Computed values

RPBE run on WS₂ (P6₃/mmc, No. 194), +3% uniaxial deformation along [11-20] finished: calculated band gap = 0.9 eV; vs experiment: unstrained WS2 (layer-type, P63/mmc): band gap = 1.35 eV
PET-MAD-S 1.6 (machine-learned potential) run on TaNiAl₂ (I-4m2, No. 119), +3% uniaxial deformation along [110] finished: energy relative to the unstrained cell = 11.64 meV/atom, uniaxial stress, positive in tension = 8.004 GPa
DFT (PBE) run on HfZrCN (P-6m2, No. 187) finished: density of states at the Fermi level = 0.252 states/eV per atom
DFT (PBEsol) run on ordered CdS₀.₈₇₅Se₀.₁₂₅ (P3m1, No. 156) finished: density = 4.949 g/cm³, mean distance to the nearest neighbour = 2.533 Å, lattice constant a = 4.149 Å, lattice constant c = 27.07 Å, mean distance from the Cd site to its 4 nearest neighbours = 2.540 Å
DFT (PBE) run on TiNbO4 (P-4m2) finished: net moment = 0.2 μB/atom
SevenNet-l3i5 (machine-learned potential) run on Sn₂CSe₆ (C222, No. 21) (remark: doubtful: it relaxed to a cell whose proportions differ from the given one's by over 8%) finished: energy of formation = 0.2 eV/atom
PET-OMAD-S (machine-learned potential) run on Sc2InGa3N6 (Pm), -1% biaxial strain in the (001) plane finished: energy relative to the unstrained cell = 3.005 meV/atom, mean in-plane stress, positive in tension = -4.669 GPa
RPBE run on AgNiCu2 (P4mm) (remark: doubtful: it includes the strain energy of another functional's geometry) finished: energy of formation = 0.2 eV/atom